When the (010) surface plane of NbRbS3 in Cmc21, No. 36 (12.2-Å-thick slab) is calculated with HSEsol, the calculated minimum direct energy gap is 0.436 eV.
When the (11-20) surface of InBP2 in P3m1 (3.6 Å film) is calculated with PBEsol+D3, the calculated minimum direct energy gap is 1.062 eV.
We ran DFT (PBEsol) on the (010) surface of Pb4SnSSe4 in C2/m (4.3 Å film) and found that its calculated minimum direct energy gap is 1.419 eV.
When the (100) surface of tetragonal BaO2 in I4/mmm (20.8 Å film) is calculated with HSE06 hybrid DFT, the calculated minimum direct energy gap is 3.138 eV.
We ran DFT (PBEsol) on ScAcTeO6 in P312, No. 149 and found that its calculated minimum direct energy gap is 2.930 eV.
When the (010) surface plane of Al2InNAs2 in Cm, No. 8 (5.6-Å-thick slab) is calculated with r²SCAN+D3(BJ), the calculated minimum direct energy gap is 1.102 eV.
We ran r²SCAN+D4 on the (100) surface plane of CaO3 in Aea2, No. 41 (11.3-Å-thick slab) and found that its calculated minimum direct energy gap is 2.903 eV.
We ran HSE06 hybrid DFT on the (11-20) surface plane of AgCl (silver chloride) in R3m, No. 160 (6.3-Å-thick slab) and found that its calculated minimum direct energy gap is 3.193 eV. Experiment gives bulk AgCl (phase not stated) a smallest direct gap of 5.46 eV (4.2 K, exciton peak plus binding energy, optical absorption).